Calculated properties

[r²SCAN] monoclinic Al2Ga3Ca2 (space group C2/m, monoclinic): smallest gallium–gallium separation d_min = 2.56 Å, Ga–Al nearest-neighbor distance = 2.63 Å, Ca–Ga nearest-neighbor distance = 3.06 Å
[r²SCAN] monoclinic HgSrK2F8 (space group P2/m, monoclinic): Hg–F nearest-neighbor distance = 2.07 Å, Sr–F nearest-neighbor distance = 2.45 Å, K–F nearest-neighbor distance = 2.59 Å
[r²SCAN] tetragonal Ru5Ta2B2P (space group P4/mbm, tetragonal): Ru–B nearest-neighbor distance = 2.19 Å, Ru–P nearest-neighbor distance = 2.49 Å, Ta–B nearest-neighbor distance = 2.59 Å
[r2SCAN+rVV10] Ba2Cd2O2TeSe (space group P3m1): Cd–O nearest-neighbor distance = 2.12 Å, Ba–O nearest-neighbor distance = 2.59 Å, Cd–Se nearest-neighbor distance = 2.69 Å, Cd–Te nearest-neighbor distance = 2.80 Å
[r²SCAN] orthorhombic Rh3RuLa8 (space group C222, orthorhombic): La–Ru nearest-neighbor distance = 2.80 Å, La–Rh nearest-neighbor distance = 2.84 Å
[r²SCAN] Y3ReO7 (space group C2221): Re–O nearest-neighbor distance = 1.89 Å, Y–O nearest-neighbor distance = 2.21 Å
[r2SCAN+rVV10] Ba6Pb2NF (space group Fm-3m): Ba–N nearest-neighbor distance = 2.67 Å, Ba–F nearest-neighbor distance = 2.84 Å, Ba–Pb nearest-neighbor distance = 3.90 Å
[r2SCAN+rVV10] monoclinic VKPS5 (space group C2/m, monoclinic): P–S nearest-neighbor distance = 1.99 Å, V–S nearest-neighbor distance = 2.22 Å, K–S nearest-neighbor distance = 3.18 Å
[r²SCAN] hexagonal SnIrY (space group P-62m, hexagonal): Ir–Sn nearest-neighbor distance = 2.76 Å, Y–Ir nearest-neighbor distance = 3.00 Å
[r²SCAN] tetragonal Pt4PdLa2Ge3 (space group P-4m2, tetragonal): Pt–Ge nearest-neighbor distance = 2.42 Å, Pd–Pt nearest-neighbor distance = 2.64 Å, La–Pt nearest-neighbor distance = 3.22 Å
[r²SCAN] monoclinic Cu2Ba6N (space group P21/c, monoclinic): Ba–N nearest-neighbor distance = 2.72 Å, Ba–Cu nearest-neighbor distance = 3.25 Å
[r²SCAN] Co2PtSi4 (space group R-3m): Co–Si nearest-neighbor distance = 2.27 Å, Pt–Si nearest-neighbor distance = 2.53 Å
[r²SCAN] monoclinic SnLi (space group P2/m, monoclinic): smallest tin–tin separation d_min = 2.98 Å, Li–Sn nearest-neighbor distance = 2.99 Å
[r²SCAN] tetragonal ordered W0.5Mo0.5B (space group I41md, tetragonal): smallest boron–boron separation d_min = 1.88 Å, W–B nearest-neighbor distance = 2.31 Å, Mo–B nearest-neighbor distance = 2.32 Å
[r2SCAN+rVV10] monoclinic IrNb2S6 (space group C2/m, monoclinic): Nb–S nearest-neighbor distance = 2.37 Å, Ir–S nearest-neighbor distance = 2.41 Å
[r²SCAN] tetragonal CsBrO4 (space group I41/amd, tetragonal): Br–O nearest-neighbor distance = 1.62 Å, Cs–O nearest-neighbor distance = 3.16 Å